Computed values

Q: What does r2SCAN+D3(BJ) give for Mo4SSeTe6 (space group Pm) (uniaxial strain ∥ [010]: +1%) (remark: doubtful: the k-points may have missed a band edge, or a crossing of bands)?
A: The electron effective mass is 0.76 m0.

Q: What does GLLB-SC give for a freestanding sheet of SnPtS<sub>2</sub>Se<sub>2</sub>?
A: The electron effective mass is 0.50 m0.

Task: estimate the GLLB-SC result for CdHgBr<sub>4</sub> (space group C2/m).
Answer: electron effective mass 0.36 m0

Task: estimate the GGA-PBE result for Ca<sub>2</sub>ZnN<sub>2</sub> (space group I4/mmm).
Answer: electron effective mass 1.28 m0

Task: estimate the r2SCAN meta-GGA result for TiSn<sub>2</sub>Si<sub>3</sub>O<sub>12</sub> (space group P2).
Answer: electron effective mass 0.86 m0

Task: estimate the r2SCAN meta-GGA result for YSc2InN4 (space group P2/m) (-1% uniaxial strain along [001]).
Answer: electron effective mass 0.33 m0

Task: estimate the rev-vdW-DF2 result for AlBN<sub>2</sub> (space group Pmma) (under 4.5 GPa).
Answer: electron effective mass 0.51 m0

Task: estimate the r2SCAN meta-GGA result for Li<sub>7</sub>NbO<sub>6</sub> (space group R3) ((0001) plane strained biaxially by -1%).
Answer: electron effective mass 2.71 m0

Task: estimate the PBE+D3(BJ) result for tridymite-type AlPO<sub>4</sub> (space group P6<sub>3</sub>mc).
Answer: electron effective mass 0.60 m0

Task: estimate the WC result for cubic PbTiO3 (space group Pm-3m) (at 8 GPa) (remark: doubtful).
Answer: electron effective mass 0.63 m0

Task: estimate the PBE+D3(BJ) result for ZnHgI<sub>4</sub> (space group P-4m2).
Answer: electron effective mass 0.23 m0

Q: What does GLLB-SC give for Ge<sub>8</sub>SSe<sub>3</sub>Te<sub>4</sub> (space group Pm)?
A: The electron effective mass is 0.25 m0.

Task: estimate the GGA-PBEsol result for half-Heusler TiCoSb (space group F-43m) (under 4 GPa).
Answer: electron effective mass 2.02 m0

Task: estimate the r2SCAN meta-GGA result for Mg<sub>5</sub>ZnS<sub>6</sub> (space group C2/m) (ε_[100] = -1%, uniaxial).
Answer: electron effective mass 0.42 m0

Task: estimate the PBE+D3(BJ) result for SnGe3O8 (space group Immm) (+1.6% uniaxial strain along [010], other dimensions held).
Answer: electron effective mass 0.19 m0

Task: estimate the GLLB-SC result for MgHg<sub>3</sub>Sn<sub>2</sub>Se<sub>8</sub> (space group C2).
Answer: electron effective mass 0.11 m0

Task: estimate the GGA-PBEsol result for MgZnSi<sub>2</sub>N<sub>4</sub> (space group P2<sub>1</sub>) (ε_[100] = +0.8%, uniaxial).
Answer: electron effective mass 0.35 m0

Task: estimate the PBE+D3(BJ) result for InAlN2 (space group P3m1) (-1.5% uniaxial strain along [0001]).
Answer: electron effective mass 0.14 m0

Q: What does GGA-PBE give for a freestanding sheet of MnBi<sub>2</sub>Se<sub>2</sub>Te<sub>2</sub>?
A: The electron effective mass is 0.11 m0.

Task: estimate the GGA-PBEsol result for CaBPF<sub>10</sub> (space group P-62m).
Answer: electron effective mass 0.75 m0

Q: What does GGA-PBEsol give for TlGaAlP<sub>3</sub> (space group Imm2)?
A: The electron effective mass is 0.08 m0.

Q: What does r2SCAN+D3(BJ) give for GeSn<sub>2</sub>N<sub>4</sub> (space group P2<sub>1</sub>/m) ([100], [010] shear strain component = +5.4%)?
A: The electron effective mass is 0.15 m0.

Task: estimate the PBEsol+U result for NaLiLa<sub>2</sub>Sn<sub>4</sub>O<sub>12</sub> (space group Pm).
Answer: electron effective mass 0.44 m0

Task: estimate the GGA-PBEsol result for Pb3ZrTi2O9 (space group Pmm2) (+2% biaxial strain in the (001) plane, other dimensions held) (remark: doubtful).
Answer: electron effective mass 1.14 m0

Task: estimate the r2SCAN meta-GGA result for Li<sub>2</sub>BiNbO<sub>6</sub> (space group R-3) ((0001) plane strained biaxially by +1%).
Answer: electron effective mass 0.65 m0

Task: estimate the PBE+D3(BJ) result for W4Se5Te3 (space group P3m1) (-2.25% uniaxial strain along [1-100], other dimensions held) (remark: doubtful: the gap is so narrow that the bands may be inverted).
Answer: electron effective mass 0.52 m0

Task: estimate the vdW-DF-cx result for LiSbS<sub>3</sub> (space group R3c) (remark: doubtful).
Answer: electron effective mass 0.65 m0

Task: estimate the GGA-PBEsol result for In<sub>2</sub>Al<sub>5</sub>AsSb<sub>4</sub>P<sub>2</sub> (space group Cm) (ε_[100] = -0.5%, uniaxial).
Answer: electron effective mass 0.10 m0

Q: What does SCAN give for AlOCl (space group P2/c) (fixed FeOCl cell)?
A: The electron effective mass is 0.40 m0.

Q: What does GGA-PBE give for Ta<sub>2</sub>O<sub>5</sub> (space group Pmmn) (+2.25% (010) biaxial strain, out-of-plane dimension fixed)?
A: The electron effective mass is 0.56 m0.

Task: estimate the r2SCAN meta-GGA result for a sheet of Ga4SeS3 (+1.6% uniaxial strain in its plane, at right angles to a shortest lattice vector, other dimensions held).
Answer: electron effective mass 0.21 m0

Q: What does DFT-LDA give for Sc<sub>3</sub>GaO<sub>6</sub> (space group R3)?
A: The electron effective mass is 1.79 m0.